Calculated properties

According to r2SCAN meta-GGA, the N_Si–H complex near the Si(001)/Si3N4 interface (9.0 angstroms inside the silicon from interface 2) (remark: one site in one model; shallow levels aren't counted; the passivant doesn't stay bonded at the defect) has a stable charge across the gap of Si of 0.00 e. At the HISS level, interstitial O near the interface of HfO2/SiO2 on Si(001) (0.9 Å into the amorphous HfO2 from interface 2, the first interface of SiO2 with HfO2, bonded to 1 Hf + 1 O + 1 Si at charge 0, bonded to 1 Hf + 2 Si at charge -2) (remark: one site in one model; shallow levels aren't counted; includes a wider rearrangement of the stack; the defect moves or rebonds away from this site; its depth differs with its charge) shows a stable charge across the gap of Si of -2 e. According to HSE06 hybrid DFT, a Si dangling bond (backed by two N and one O) with an added NH2 near the Si2N2O/Si(001) interface (3.4 Å into the a-Si2N2O from interface 2) (remark: one site in one model; shallow levels aren't counted; a lower structure may be missing; the passivant also bonds to other atoms) has a stable charge across the gap of Si of 0.00 e. According to TASK, a regular Si atom (as a self-trapping site) near the interface of SiO2 on Si(110) (distance to interface 1 = 4.4 Å, in a-SiO2, O coordination number 4) (remark: one site in one model; shallow levels aren't counted) has a stable charge across the gap of Si of 0.00 e. At the HISS level, an O vacancy with added H and Cl near the interface of Si4O5N2 on Si(001) (0.3 Å into the a-Si4O5N2 from interface 1) (remark: one site in one model; shallow levels aren't counted; its depth differs with its charge) shows a stable charge across the gap of Si of 0.00 e. According to TASK, C replacing Si near the interface of HfO2 on Si(001) (at a depth of 3.2 Å in Si, measured from interface 1 between its upper (001) face and HfO2) (remark: one site in one model; shallow levels aren't counted) has a stable charge across the gap of Si of 0.00 e.